First-principles data

Er3Cu4Si4 [#71] was studied in DFT (r2SCAN), where its wavelength (dip in reflectance) equals 530 nm and its reflectance (dip in reflectance) equals 45 %.

Within r2SCAN+rVV10, TiTa4S10 [#160] is found to have a net magnetic moment of 0.18 μB per atom.

Ca3Cu7Ga2 [#166] was studied in DFT (r2SCAN), where its absorption of a small sphere in water (400 to 700 nm) equals 27 μm²/μm³ and its absorption of a small sphere in water (700 to 1350 nm) equals 3.6 μm²/μm³.

La4N2Se3 [#12] was studied in r2SCAN+rVV10, where its field gradient Vzz (N) equals -1.50 ×10²¹ V/m², its field gradient's asymmetry (N) equals 0.42, its quadrupole coupling size (N) equals 0.742 MHz and its highest NQR line (N) equals 0.634 MHz.

AgSc(SeO4)2 [#148] was studied in DFT (r2SCAN), where its electrons per atom (filled shells, O 2p) equals 4.9 and its band centre from the valence band top (filled shells, O 2p) equals -2.62 eV.

Within DFT (r2SCAN), Fe3IrPd12 [#123] is found to have a mean Bader charge (Fe) of 0.84 e, a mean Bader charge (Ir) of -0.08 e and a mean Bader charge (Pd) of -0.20 e.

Within r2SCAN+rVV10, C20H16 [#2] is found to have an electron density of states mass of 9.3 m_e, an effective density of conduction states at 300 K of 7.2e+20 per cm³, a distance to the next conduction band of 0.07 eV, a hole mass of 3.8 m_e, a hole density of states mass of 5.4 m_e and an effective density of valence states at 300 K of 3.2e+20 per cm³.

Within r2SCAN+rVV10, Sr4AuN2 [Cmcm] is found to have a volume of 24.3 Å³ per atom.

Within DFT (r2SCAN), Ti3PtC [#63] is found to have a unscreened plasma energy of free electrons of 3.00 eV, a least unscreened plasma energy over polarisations of 1.76 eV, a lowest plasmon of 14.58 eV, a plasmonic quality −ε1/ε2 at 633 nm of 0.05, a sunlight absorbed by an opaque piece of 43 % and a daylight through a 10 nm film of 27 %.

TiFePtZn [#216] was studied in DFT (r2SCAN), where its Neel temperature equals 361 K, its mean field temperature equals 505 K, its Curie Weiss temperature equals -200 K, its magnon bandwidth equals 261 meV and its fastest magnon speed equals 67 km/s.

BaPdInGa [#160] was studied in DFT (r2SCAN), where its daylight through a 10 nm film equals 54 %, its width of hyperbolic range equals 0.00 eV and its mean interband ε2 from 800 to 2500 nm equals 24.

Cu2S2O7 [#15] was studied in DFT (r2SCAN), where its nearest neighbours (S–O) equals 1.43 Å and its nearest neighbours (Cu–O) equals 1.87 Å.

Within hybrid DFT (HSE06), Na2TlHoI6 [R3] (remark: 4f levels left out) is found to have a calculated least direct gap of 3.98 eV, a calculated band gap with spin-orbit coupling of 3.53 eV and a calculated least direct gap with spin-orbit coupling of 3.65 eV.

Within DFT (r2SCAN), RbLaGe(CN2)4 [#82] is found to have a formation energy of -0.43 eV per atom.

Within DFT (r2SCAN), Sr2CaSn9 [#123] is found to have a resistivity times mean free path along worst axis of 24.2 ×10⁻¹⁶ Ω m².

Within DFT (r2SCAN), La2Pd3Si [#69] is found to have an electrons per atom (filled shells, Si 3p) of 2.8 and a band centre from the Fermi level (filled shells, Si 3p) of -2.63 eV.